First-principles data

Ca4RhAg3 in R-3m; vdW-DF-C09; density of states within about 0.4 eV of the Fermi energy: 0.501 states/eV per atom
UAl3 in Pm-3m; MS-PBEl (remark: not the ground state; doubtful); average Fermi velocity: 2.008 10⁵ m/s
Sn2OFBr in Cmme; r²SCAN+D3(BJ)-ATM; average electron effective mass: 0.33 m_0
ordered InSe0.5S0.5 in Pmn2_1; HSE; volume per atom: 26.9 A^3/atom